Simulation summary

Sr$_2$KI$_4$Br (I4/mcm, No. 140) by r2SCAN+rVV10 => calculated gap's slope with the logarithm of the volume 1.94 eV, gap's slope with pressure -102.2 meV per GPa, calculated least direct gap's slope with the logarithm of the volume 1.94 eV